Crystal; Symmetry; Case; Method; Remark; Si-29 contact hyperfine constant [MHz]; Silicon-29 dipolar hyperfine coupling constant (A∥ − A_iso)/2 [MHz]
tetragonal HfSiO4; I41/amd; Sc_Hf center, charge 0, spin 1/2, about C1 symmetry, nucleus: Si with 4 O at 1.59 to 1.67 Å, 1.67 Å from the atom with the most spin; HSE06 hybrid DFT; "a lower, rearranged state exists; the isotropic part lacks core polarization"; 24.6; -0.74
4H-SiC; -; (Ga_Si + O_i) complex, 4H polytype, charge 0, spin 1/2, on the quasi-cubic site of Si, about Cs symmetry, nucleus: Si with 4 C at 1.81 to 1.88 Å, 1.81 Å from the atom with the most spin, mean of 2 alike; HSE06 hybrid DFT; the isotropic part lacks core polarization; 32.6; 0.89
diamond cubic Si; -; (C_Si + Te_Si) complex, charge +1, spin 1/2, about C3v symmetry, nucleus: Si with 4 Si at 2.34 to 2.41 Å, 3.76 Å from the atom with the most spin, mean of 6 alike; HSE06 hybrid DFT; "sensitive to the k-mesh; the isotropic part lacks core polarization"; -7.97; -1.07
β-Si3N4; P63/m; (O_N + Si_N) complex, charge -1, spin 1/2, on the N site with 3 Si at a mean 1.74 Å and the N site with 3 Si at a mean 1.74 Å, about C1 symmetry, nucleus: Si with 3 N at 1.75 to 1.78 Å, with the most spin; HSE06 hybrid DFT; the isotropic part lacks core polarization; -1060; -48.4
quartz (SiO2); P3221; (P_Si + Sn_Si) complex, charge 0, spin 1/2, about C1 symmetry, nucleus: Si with 4 O at 1.59 to 1.63 Å, 3.34 Å from the atom with the most spin; DD-PBE0 on HSE06 geometries; the isotropic part lacks core polarization; -16.3; -1.07